## a-InGaZnO$_4$ (cooling rate 270 K/ps), Zn atom (bonded to 4 O; 2.55 Å from the defect) at an O vacancy holding one H (charge -1; as H on metal; the missing O was bonded to 1 In, 1 Ga and 2 Zn; nearest metals Ga at 1.9 Å, Zn at 2.1 Å, In at 2.3 Å, Ga at 2.4 Å and Zn at 2.5 Å)
r²SCAN results
remark: such values missed their lab check; a learned potential made the glass; metals trap two of the electrons, and in HSE06 such forms are almost never as stable as charge +1; the sign means little, as η is near 1
C_Q(⁶⁷Zn): -45.9 MHz
quadrupole asymmetry parameter η: 0.99